At the r2SCAN molecular dynamics level, the recoil ejection of AlF2 from the surface of fluorinated (0001) surface of α-Al2O3, with 5.1 terminal and 5.1 bridging F per nm² (single trajectory, E_recoil = 14.82 eV, AlF2 with its bridging ligands kicked collectively along the outward normal, 2 Al–O + 2 F–Al bonds to the surface, Al depth 1.61 Å below the top atom, cell area 1.37 nm², 0 K) shows a max. displacement in the slab as the AlF2 group gets clear of 0.47 Å.